r²SCAN gives Cu4MgSi (space group P-6m2, #187) (under an applied pressure of 10 GPa) a mean atomic volume of 11.7 A^3/atom.
GGA-PBE predicts that fcc niobium has a near-Fermi-level density of states (DOS, window half-width ≈ 0.2 eV) of 1.524 states/eV per atom and a mean Fermi velocity ⟨v_F⟩ of 4.895 10⁵ m/s.
GGA-PBE predicts that NiCu2 (space group Fm-3m, #225) has a K_0 of 116 GPa.
r²SCAN gives ThOs2B2 (space group Fddd, #70) a unit-cell edge length a of 6.593 Å, a lattice constant b of 9.075 Å, a cell length c of 10.13 Å, a mass density of 13.89 g/cm³, a ⟨d_NN⟩ of 2.251 Å and a minimum first-shell distance around B of 2.095 Å.